Simulation summary

When AlIrSe3 (R3m) is calculated with TASK, the calculated Eg^dir − Eg (TASK) is 0.14 eV.